Crystal; System; Method; Remark; Result
cleavage of the Zn–O bond in the Zn(OH)(H2O)2–OZn(OH)(H2O)2 cluster (a model of In, Ga, Zn or Sn oxide, e.g. IGZO or ITO) by aqueous HF2⁻; extra explicit H2O: 3, etchant: 1 mol/L, path: alternative to lowest found, mechanism: metal binds incoming group first; ωB97M-V/C-PCM//B3LYP-D4; "this method missed its lab check; the metal has fewer neighbors than in many solids, so may react far more easily than its film; the metal may hold too few waters; ωB97M-V's barriers on metals are below measured ones; forms with a further bridge, which can be much lower, were left out"; largest free energy barrier at 25 °C measured from the reactants or any preceding minimum 37.0 kJ mol⁻¹
a 2-atom W cluster on α-cristobalite SiO2(101) with 2.4 OSiMe3 and 2.4 OH per nm²; lowest form found, unreacted with the surface; DFT (PBEsol); "the same calculation in r2SCAN+rVV10 missed its lab check; may include a change of the surface itself; an atom lies within the surface; rests on an intact structure that is metastable against reacting with the surface"; "energy per atom to break the cluster up completely into isolated adatoms on the surface 2.98 eV; adatom detachment energy (one atom, final state an isolated adatom) 5.97 eV; E/atom above the bulk metal 5.80 eV; E_bind per atom, free-atom reference (positive = stable) 3.34 eV"